Computed values

DFT (r2SCAN) run on YPaB8 (Cmmm) finished: volume per atom = 10.1 A^3/atom
DFT (r2SCAN) run on Li₄MgF₆ (#5) finished: total magnetic moment per atom = 0.00 μ_B/atom
DFT (r2SCAN) run on LuBi(BO₃)₂ (#4) finished: calculated band gap = 4.27 eV
r2SCAN linear response run on SrLaCuCoO5 (Pmm2) finished: energy width of the spin-wave dispersion from a linear-response (LR) calculation = 582 meV, Curie-Weiss temperature from linear response = -697 K, spin-wave velocity vsw from linear-response theory = 73.9 km s⁻¹
hybrid DFT (HSE06) run on Cs₂PdI₆ (#139) finished: calculated band gap = 0.98 eV
r2SCAN+rVV10 run on AgAu₂I₃ (#12) finished: volume per atom = 31.6 A^3/atom
DFT (r2SCAN) run on Cs₃TlICl₅ (#216) finished: E_f = -1.64 eV per atom
r2SCAN+rVV10 run on Sr₃Rh₄Pd₂Zn₆ (#139) finished: total magnetic moment per atom = 0.00 μ_B/atom
r2SCAN+U+V (U and V by linear response) run on Cs₂KFeF₆ (#225), element: Fe finished: largest atomic magnetic moment from r²SCAN+U+V = 4.04 μB
r2SCAN+U run on MnAs₂O₇ (#2) finished: maximum atomic magnetic moment μ_max = 2.58 μB, magnetization = 0.00 T, ferromagnetic stabilization energy relative to the lowest competing magnetic order = -1 meV per magnetic atom
G0W0 from r2SCAN run on Lu₂MgB₄O₁₀ (#14) finished: G0W0-corrected r2SCAN minimum direct band gap = 8.29 eV, Eg,dir − Eg (G0W0 on r2SCAN) = 0.00 eV
DFT (r2SCAN) run on CoMo₂N₃ (#162) finished: E_f = -0.40 eV per atom
r2SCAN+U run on CoUTiO₆ (#149) finished: E_f = -2.78 eV per atom
DFT-PBE run on MnP₂O₆ (#121) finished: total magnetic moment per atom = 0.00 μ_B/atom
DFT (r2SCAN) run on Li₂PtF₆ (#136) finished: D_calc = 5.50 g/cc, energy relative to the most stable decomposition products = -105 meV atom⁻¹, crystal binding energy relative to isolated atoms = 3.92 eV per atom; vs measured: Li2PtF6 (Na2SnF6 type, P21/c): density 5.33 g/cm³ (direct density measurement)
DFT-PBE run on beta-PdH finished: shear modulus G = 37 GPa, E-modulus = 105 GPa
DFT (r2SCAN) run on Sc5Cl4F11 (P4/mmm) finished: volume per atom = 19.4 A^3/atom
DFT (r2SCAN) run on BaHg₂P₂ (#141) finished: E_f = -0.57 eV per atom
DFT-PBE run on ordered SrHf₀.₅Zr₀.₅O₃ (#87) finished: E_f = -3.30 eV per atom
DFT (r2SCAN) run on Th₂Ni₃IrGe₄ (#99) finished: volume per atom = 17.1 A^3/atom
r2SCAN+rVV10 run on RbNdTe₂ (#166) finished: D_calc = 5.15 g/cc, energy relative to the most stable decomposition products = -136 meV atom⁻¹
r2SCAN+rVV10 run on CsNiBr₃ (#221) finished: total magnetic moment per atom = 0.00 μ_B/atom
DFT (r2SCAN) run on double perovskite Ba₂ZnReO₆ finished: D_calc = 7.77 g/cc, energy relative to the most stable decomposition products = 3 meV atom⁻¹, crystal binding energy relative to isolated atoms = 5.41 eV per atom
DFT (r2SCAN) run on Th₄Ni₄Si₇ (#63) finished: volume per atom = 17.8 A^3/atom
r2SCAN+U run on Li₅Ni₂Fe₂O₁₀ (#5) finished: D_calc = 4.27 g/cc
hybrid DFT (HSE06) run on Ca₄P₂O (#139) finished: calculated band gap = 2.05 eV
hybrid DFT (HSE06) run on Lu₂Be₂O₅ (#15) finished: calculated lowest direct bandgap = 6.02 eV, D_calc = 8.33 g/cc
hybrid DFT (HSE06) run on CaPm2Al2O7 (I4/mmm) (remark: 4f levels left out) finished: calculated band gap = 4.73 eV
DFT (r2SCAN) run on FeCo₂Be (#123) finished: shear modulus G = 120 GPa, E-modulus = 301 GPa
r2SCAN+U run on Fe(OH)Cl (#9) finished: D_calc = 3.38 g/cc, energy relative to the most stable decomposition products = 53 meV atom⁻¹
the RPA on formation and cohesion (on PBEsol's orbitals) run on Pd2AgGa (P4/mmm) finished: RPA-calculated E_form = -0.49 eV per atom, E_coh (RPA) = 3.59 eV per atom
r2SCAN+U run on FeS₂O₇ (#5) finished: E_f = -1.50 eV per atom